At the OFR2 level, Au4In3Sb3 (space group P3m1) shows an average DOS within approximately ±0.2 eV of the Fermi level of 0.369 states/eV per atom. According to r²SCAN, Co5Al (space group P-62m) (biaxially strained by +2% in the (0001) plane) has an average DOS within approximately ±0.2 eV of the Fermi level of 0.667 states/eV per atom, a spin polarisation in the vicinity of the Fermi level of -56.66 % and a largest on-site spin moment of 1.814 μ_B. According to SCAN, Hf2CAs (space group P63/mmc) (-2% biaxial strain in the (0001) plane) has an average DOS within approximately ±0.2 eV of the Fermi level of 0.518 states/eV per atom. According to GGA-PBEsol, NiPt4Al5 (space group P3m1) (constrained to the NiAg4Al5 lattice) has an average DOS within approximately ±0.2 eV of the Fermi level of 0.452 states/eV per atom. According to r²SCAN, OsSn2 (space group I4/mcm) (uniaxially strained by +1.5% along [100]) has an average DOS within approximately ±0.2 eV of the Fermi level of 0.770 states/eV per atom, a ΔE vs. the undeformed cell of 3.082 meV per atom and a uniaxial stress (tension positive) of 2.909 GPa. At the vdW-DF3-opt2 level, Pd5GeP (space group P4/mmm) shows an average DOS within approximately ±0.2 eV of the Fermi level of 0.444 states/eV per atom. According to HSE, IrAgCuAl5 (space group P3m1) has an average DOS within approximately ±0.2 eV of the Fermi level of 0.236 states/eV per atom. According to HSE, InGa2Se4 (space group P-42m) (biaxially strained by +1.2% in the (100) plane) has an average DOS within approximately ±0.2 eV of the Fermi level of 0.271 states/eV per atom. At the optB88-vdW level, ε1-tricopper germanide (uniaxially strained by -2% along [100]) shows an average DOS within approximately ±0.2 eV of the Fermi level of 0.271 states/eV per atom. At the PBEsol+SOC level, Mn2FeIr2CoAl2 (space group P-4m2) shows an average DOS within approximately ±0.2 eV of the Fermi level of 0.723 states/eV per atom, a largest on-site spin moment of 2.812 μ_B and a largest orbital moment magnitude on any atom of 0.079 μ_B. According to r²SCAN, lanthanum disilicide (space group I41/amd) (constrained to the YSi2 lattice) has an average DOS within approximately ±0.2 eV of the Fermi level of 0.436 states/eV per atom. At the GGA-PBEsol level, HgSn4Se5 (space group R-3m) shows an average DOS within approximately ±0.2 eV of the Fermi level of 0.109 states/eV per atom.